| formula | space group | method | remark | ΔHf [eV/atom] |
|---|---|---|---|---|
| SnGeIn4Te8 | P2/m | r²SCAN+rVV10 | - | -0.31 |
| TaWMoSi6 | I4mm | DFT (r2SCAN) | - | -0.38 |
| Au3GaSn | P2_1/m | PET-MAD-S 1.6 (machine-learned potential) | doubtful: it relaxed to a cell whose proportions differ from the given one's by over 8% | -0.10 |
| SrHg2InBi | C2/m | r²SCAN+rVV10 | doubtful: it includes the strain energy of another functional's geometry | -0.41 |
| CaScSe2 | P4/nmm | DFT (r2SCAN) | - | -2.02 |
| In3PAs2 | Pm | r²SCAN+rVV10 | doubtful: it includes the strain energy of another functional's geometry | -0.35 |
| CaPd4Bi2 | P4_2/mnm | DFT (r2SCAN) | - | -0.45 |
| HgZnSSe | Pm | r²SCAN+SOC | doubtful: it includes the strain energy of another functional's geometry | -0.56 |
| TaNb2 | Cmmm | hybrid DFT (HSE06) | doubtful: it includes the strain energy of another functional's geometry | 0.00 |
| VCo3Ni3 | P6_3/m | SevenNet-l3i5 (machine-learned potential) | - | -0.15 |
| ScGa11Ge6O30 | P1 | MACE-MPA-0 (machine-learned potential) | - | -1.99 |
| La3YBiSb3 | Amm2 | DFT (PBEsol) | - | -1.18 |